formula  symmetry  case  functional  result
WB₂  Cmmm  -  r²SCAN  near-Fermi-level density of states (DOS, window half-width ≈ 0.4 eV) 0.427 states/eV per atom; highest Gamma-point phonon wavenumber of the calculated cell 872.8 cm⁻¹
AlIn₃PAs₃  Cm  -  r²SCAN  near-Fermi-level density of states (DOS, window half-width ≈ 0.4 eV) 0.436 states/eV per atom; highest Gamma-point phonon wavenumber of the calculated cell 238.6 cm⁻¹; excess enthalpy over a mechanical mixture of C2/m In₄PAs₃ and C2/m Al₄PAs₃ 16.78 meV per atom
YHfTiIr₂  F222  -  r²SCAN  near-Fermi-level density of states (DOS, window half-width ≈ 0.4 eV) 0.812 states/eV per atom; highest Gamma-point phonon wavenumber of the calculated cell 284.6 cm⁻¹; excess enthalpy over a mechanical mixture of I4/mmm YTi₂Ir₂ and I4/mmm YHf₂Ir₂ 22.09 meV per atom
Cu₂CdGeSe₂Te₂  Fmm2  -  LDA  near-Fermi-level density of states (DOS, window half-width ≈ 0.4 eV) 0.157 states/eV per atom
TiZrBi  I4/mmm  -  PBEsol  near-Fermi-level density of states (DOS, window half-width ≈ 0.4 eV) 1.063 states/eV per atom
ordered VMo₀.₂₅W₀.₇₅  Fmmm  -  r²SCAN  near-Fermi-level density of states (DOS, window half-width ≈ 0.4 eV) 0.912 states/eV per atom; highest Gamma-point phonon wavenumber of the calculated cell 311.1 cm⁻¹; excess enthalpy over a mechanical mixture of Cmmm VMo and Cmmm VW 1.036 meV per atom
Ba₂Sr₂InGa₃Al₄  I4mm  +1.5% [110]/[001] shear strain  rev-vdW-DF2  near-Fermi-level density of states (DOS, window half-width ≈ 0.4 eV) 0.366 states/eV per atom
Hf₂ZrCo₃Ni₃Ga₃  Imm2  -  TM  near-Fermi-level density of states (DOS, window half-width ≈ 0.4 eV) 0.517 states/eV per atom; spin polarization P close to the Fermi level -11.77 %; largest atomic spin magnetic moment 1.223 μ_B
MgCd₃Rh₄Ge₂  Cm  -  WC  near-Fermi-level density of states (DOS, window half-width ≈ 0.4 eV) 0.427 states/eV per atom
RuW₂N₃  R32  -  PBEsol  near-Fermi-level density of states (DOS, window half-width ≈ 0.4 eV) 0.511 states/eV per atom
D019 TiAl₃  -  -  PBEsol  near-Fermi-level density of states (DOS, window half-width ≈ 0.4 eV) 0.587 states/eV per atom; highest Gamma-point phonon wavenumber of the calculated cell 356.9 cm⁻¹
Pd₅Hg  C2/m  -  r2SCAN+D3(BJ)-ATM+SOC  near-Fermi-level density of states (DOS, window half-width ≈ 0.4 eV) 1.188 states/eV per atom